{"formula": "gas-phase reaction Ru(cymene) + Si(OH)4 → RuH(OSi(OH)3)(cymene)", "case": "second reactant: a molecular model of a silanol, in a model with no Si-H; surface modeled: silica; cymene: p-cymene", "xc": "ωB97X-D3(BJ)", "remark": "the new group bends back onto the metal, which a surface may not allow", "Mayer bond order between the newly bonded Ru and O atoms in the product": 0.48}